Calculated properties

When Ge4Te3SSe4 (P1, No. 1) is calculated with r2SCAN+D3(BJ) (remark: doubtful: it includes the strain energy of another functional's geometry), the energy relative to the composition-weighted average of GeSSe and GeTeSe in their P21/c forms is 5.651 meV/atom.